Simulation summary

DD-r²SCANH predicts that the point defect Vac_O[0] (5-fold site) in Mg₆NiO₈ in Fm3̄m, #225 (60-atom simulation cell) has a calculated HOMO-LUMO energy gap ΔEHL of 2.580 eV. DD-r²SCANH predicts that a neutral O vacancy (next to 2 Ca, 2 Mg and 2 Zn) in CaMg6ZnO8 in P4/mmm (32-atom cell) has a calculated HOMO-LUMO energy gap ΔEHL of 2.842 eV. DD-RSH-CAM predicts that Sb substituting for Si (site 4 of 4) in SiO2 in C2 (5% Sb) has a calculated HOMO-LUMO energy gap ΔEHL of 5.716 eV, a net magnetic moment of the simulation cell (spin only) of 1 Bohr magnetons and a maximum site-projected spin moment of 0.236 Bohr magnetons. TPSS predicts that LiSnAs in R3̄m, #166 has a calculated HOMO-LUMO energy gap ΔEHL of 0.000 eV. DFT-PBEsol gives the point defect Se_Si in SrSi2-type BaSi₂ (site fraction 1/32) a calculated HOMO-LUMO energy gap ΔEHL of 0.037 eV. vdW-DF3-opt2 predicts that the point defect Ge_Co[0] in TiIrCoGe in I4̄m2, #119 (32-atom simulation cell) has a calculated HOMO-LUMO energy gap ΔEHL of 0.000 eV. OFR2 gives the point defect As_S (4-fold site) in Sc₂MnS₄ in C2/m, #12 (site fraction 1/16) a calculated HOMO-LUMO energy gap ΔEHL of 0.000 eV. DFT-HSE06 gives the point defect Vac_O[0] (site 5 of 6) in Mg₂CuTeO₆ in P1, #1 (30-atom simulation cell) a calculated HOMO-LUMO energy gap ΔEHL of 1.799 eV, a net magnetic moment of the simulation cell (spin only) of 3 Bohr magnetons and a maximum site-projected spin moment of 0.784 Bohr magnetons. DFT-HSE06 gives a neutral Cu-on-Zr antisite in Cu2MnZrS4 in Fmm2 (32-atom cell) a calculated HOMO-LUMO energy gap ΔEHL of 0.000 eV. DFT-HSE06 predicts that the point defect Zr_Ru in RuAl₂ in I4/mmm, #139 (site fraction 1/9) (remark: doubtful: the moment doesn't fit the electron count, so bands are partly filled on this k-mesh) has a calculated HOMO-LUMO energy gap ΔEHL of 0.000 eV, a net magnetic moment of the simulation cell (spin only) of 3.5 Bohr magnetons and a maximum site-projected spin moment of 0.980 Bohr magnetons. r²SCAN+D3(BJ)-ATM predicts that In₂AlPSb₂ in P3m1, #156 has a calculated HOMO-LUMO energy gap ΔEHL of 0.000 eV. BLYP gives Re substituting for Mo in MoCoGa in F-43m (1 in 8) a calculated HOMO-LUMO energy gap ΔEHL of 0.000 eV.